Computed values

Task: estimate the DFT (r2SCAN) result for a Zn dopant on a Ga site in ordered Nb2In0.5Ga0.5B [P-6m2] (1 in 4).
Answer: density of states within about 0.4 eV of the Fermi level 0.313 states/eV per atom

Q: What does MVS give for Nb3CN2 [R32]?
A: The density of states within about 0.4 eV of the Fermi level is 0.351 states/eV per atom.

Task: estimate the HISS result for an Ag dopant on an Ir site in SrIr2Ge2 [I4/mmm] (1 in 10).
Answer: density of states within about 0.4 eV of the Fermi level 0.271 states/eV per atom

Task: estimate the HSEsol result for a neutral vacant Sc site (site 2 of 2) in Sc3SiSe2 [C2/c] (36-atom cell).
Answer: density of states within about 0.4 eV of the Fermi level 0.192 states/eV per atom

Task: estimate the DFT-PBEsol result for TaO2 [P21/c].
Answer: density of states within about 0.4 eV of the Fermi level 0.148 states/eV per atom

Task: estimate the hybrid DFT (HSE06) result for a Se dopant on a S site (site 1 of 4) in TiMo2TaS8 [P-6m2] (4.17% Se).
Answer: density of states within about 0.4 eV of the Fermi level 0.208 states/eV per atom

Q: What does vdW-DF2 give for Te substituting for Sb in In4N2PSb [Amm2] (1 in 4)?
A: The density of states within about 0.4 eV of the Fermi level is 0.187 states/eV per atom.

Q: What does DFT (LDA) give for ordered ScPt5Sb0.5As0.5 [I4/mmm] (remark: doubtful: the average over energy may be far from the value at the Fermi level itself, and can even change the other way)?
A: The density of states within about 0.4 eV of the Fermi level is 0.241 states/eV per atom.

Q: What does DFT-PBEsol give for a Pt dopant on an Au site (site 3 of 3) in Ba2AgAu4Sb3 [C222] (1 in 12)?
A: The density of states within about 0.4 eV of the Fermi level is 0.311 states/eV per atom.

Task: estimate the DFT (r2SCAN) result for a neutral Se interstitial in TiMo3Se5Te3 [P1] (24-atom cell).
Answer: density of states within about 0.4 eV of the Fermi level 0.348 states/eV per atom

Task: estimate the r²SCAN+rVV10+SOC result for a La dopant on a W site in δ-WN [P-6m2] (12.5% La).
Answer: density of states within about 0.4 eV of the Fermi level 0.416 states/eV per atom

Task: estimate the DFT (LDA) result for Cs substituting for Ba in BaAg3In4 [P4/mmm] (1 in 4).
Answer: density of states within about 0.4 eV of the Fermi level 0.440 states/eV per atom

Q: What does DFT (r2SCAN) give for an Au dopant on a Ni site in Ir2CoNiAl4 [P4/mmm] (1 in 4)?
A: The density of states within about 0.4 eV of the Fermi level is 0.299 states/eV per atom, the spin polarisation near the Fermi level is 21.56 %, the net spin moment of the cell is 3.489 μB and the largest spin moment on one atom is 1.154 μB.

Q: What does DFT (LDA) give for neutral Te on the Sn site (site 3 of 3) in ZrSn3S7Te [P3m1] (36-atom cell)?
A: The density of states within about 0.4 eV of the Fermi level is 0.188 states/eV per atom.

Q: What does r²SCAN+SOC give for neutral interstitial Si in La2CoSi [R3m] (28-atom cell)?
A: The density of states within about 0.4 eV of the Fermi level is 1.039 states/eV per atom.

Q: What does r²SCAN+rVV10 give for neutral Mo on the Ti site in TiMo7 [R-3m] (32-atom cell)?
A: The density of states within about 0.4 eV of the Fermi level is 0.495 states/eV per atom.

Q: What does DFT-PBEsol give for a neutral Ga-on-Co antisite in RuCoGaSi [F-43m] (32-atom cell)?
A: The density of states within about 0.4 eV of the Fermi level is 0.498 states/eV per atom.

Task: estimate the DFT (LDA) result for Sn5Ge11 [P1].
Answer: density of states within about 0.4 eV of the Fermi level 0.115 states/eV per atom

Task: estimate the BEEF-vdW result for a neutral vacant Si site (9-fold site) in Pt2NiSi4 [R-3m] (28-atom cell).
Answer: density of states within about 0.4 eV of the Fermi level 0.374 states/eV per atom

Task: estimate the DFT (r2SCAN) result for a neutral vacant Al site (next to 8 Cu and 4 Ti) in TiCu4ZnAl2 [P4/mmm] (32-atom cell).
Answer: density of states within about 0.4 eV of the Fermi level 0.449 states/eV per atom

Q: What does r²SCAN+SOC give for a Sb dopant on a Si site in anticotunnite Mg2Si (1 in 16)?
A: The density of states within about 0.4 eV of the Fermi level is 0.151 states/eV per atom.

Q: What does HSE12 give for ordered Ge0.75Si0.25 [R-3]?
A: The density of states within about 0.4 eV of the Fermi level is 0.083 states/eV per atom.

Task: estimate the hybrid DFT (HSE06) result for Cd substituting for Al in Zr2InAl [I4/mmm] (1 in 8).
Answer: density of states within about 0.4 eV of the Fermi level 0.532 states/eV per atom

Q: What does r²SCAN+SOC give for a neutral Ag interstitial in Au3Ag2 [I4/mmm] (25-atom cell)?
A: The density of states within about 0.4 eV of the Fermi level is 0.245 states/eV per atom.

Task: estimate the rev-vdW-DF2 result for an In dopant on a Si site (5-fold site) in La2Pt4CuSi3 [C222] (1 in 9).
Answer: density of states within about 0.4 eV of the Fermi level 0.497 states/eV per atom

Task: estimate the mTASK result for Cu5SnAs [P4/mmm].
Answer: density of states within about 0.4 eV of the Fermi level 0.242 states/eV per atom

Q: What does DFT-PBEsol give for a neutral vacant Si site (site 2 of 4) in Ge7Si4C3 [R3m] (42-atom cell)?
A: The density of states within about 0.4 eV of the Fermi level is 0.155 states/eV per atom.

Task: estimate the DFT-PBEsol result for LaNi6Si4 [P-6m2].
Answer: density of states within about 0.4 eV of the Fermi level 0.568 states/eV per atom

Task: estimate the HSE12s result for a neutral Si-on-As antisite in Cd2SnSiAs4 [I-42m] (32-atom cell).
Answer: density of states within about 0.4 eV of the Fermi level 0.167 states/eV per atom

Task: estimate the DFT-PBEsol result for a neutral vacant Rb site in RbEuO2 [R-3m] (28-atom cell).
Answer: density of states within about 0.4 eV of the Fermi level 0.995 states/eV per atom, spin polarisation near the Fermi level 100 %, net spin moment of the cell 41 μB and largest spin moment on one atom 6.041 μB

Task: estimate the r²SCAN+D3(BJ) result for a neutral Ti vacancy in Hf2TiTe6 [P-3m1] (36-atom cell) (remark: doubtful: the average over energy may be far from the value at the Fermi level itself, and can even change the other way).
Answer: density of states within about 0.4 eV of the Fermi level 0.297 states/eV per atom

Q: What does HISS give for HfGe2 [C2/c]?
A: The density of states within about 0.4 eV of the Fermi level is 0.226 states/eV per atom.